Computed values

At the hybrid DFT (HSE06) level, V_O in BaGeTeO6 (P-6c2, #188) (remark: further charges may be stable) shows an ε(+/2+) − Ev of 2.24 eV, an Ec − ε(+/2+) of 2.71 eV, an ε(0/+) − Ev of 2.32 eV and an Ec − ε(0/+) of 2.63 eV.
At the r2SCAN+U level, perovskite CaCrO3 shows a net magnetic moment μ of 0.00 μB/atom.